DFT results

mBEEF run on Sc₃CoCd (space group P6₃/mmc, no. 194) (remark: doubtful: it includes the strain energy of another functional's geometry) finished: ΔEf = -0.22 eV/atom
DFT-PBEsol run on CsNbO₃ (space group R3m, no. 160) finished: ΔEf = -2.44 eV/atom
SevenNet-0 (machine-learned potential) run on KLiNb2O6 (space group R3) finished: ΔEf = -2.46 eV/atom
DFT-r2SCAN run on Ga₂CuAgO₄ (space group P6̄m2, no. 187) finished: ΔEf = -1.49 eV/atom
DFT-r2SCAN run on LiMgLa2Rh2Si4 (space group C222) finished: ΔEf = -0.77 eV/atom
DFT-r2SCAN run on bixbyite Y₂O₃ finished: ΔEf = -3.94 eV/atom; vs measured: formation enthalpy = -455.4 kcal/mol (cubic, 298 K)
DFT-PBEsol run on Ag2HgSiSe4 (space group I-42m) finished: ΔEf = -0.21 eV/atom
vdW-DF3-opt2 run on HgS (space group P4₂/mnm, no. 136) (remark: doubtful: it includes the strain energy of another functional's geometry) finished: ΔEf = -0.17 eV/atom; vs measured: HgS (α (cinnabar), P3121): formation enthalpy = -58.2 kJ/mol (298 K)
PET-MAD-S 1.6 (machine-learned potential) run on Cu2In3Sb2 (space group C2/m) finished: ΔEf = 0.08 eV/atom
DFT-HSE06 run on Zr₂InB (space group R3̄m, no. 166) (remark: doubtful: it includes the strain energy of another functional's geometry) finished: ΔEf = -0.55 eV/atom
PET-MAD-S 1.6 (machine-learned potential) run on Pb₂TeSe (space group P4mm, no. 99) finished: ΔEf = -0.41 eV/atom
MACE-MPA-0 (machine-learned potential) run on Ga₂GeN (space group P6₃/mmc, no. 194) finished: ΔEf = 0.14 eV/atom